Compound & Space group & Functional & Calculated electronic band gap [eV] \\
\hline
SrGeBr₆ & #225 & DFT-HSE06 & 1.35 \\